- orthorhombic In3P2As (space group Pmn2_1): LDA B_0 68 GPa
- HfNb3Ga2N2 (space group P3m1): PBEsol B_0 181 GPa
- trigonal Mg2SeI2 (space group P-3m1): PET-OMAD-S+D3(BJ) (machine-learned potential) B_0 36 GPa
- rhombohedral Hg4SSe2Te (space group R3m): PBEsol B_0 50 GPa